Computed values

We ran r2SCAN meta-GGA on ordered ScGa2Al0.5In0.5O6 (C2) (under uniaxial strain of +2% in the [100] direction) (remark: doubtful) and found that its hole effective mass (harmonic mean over directions) is 2.345 m_e.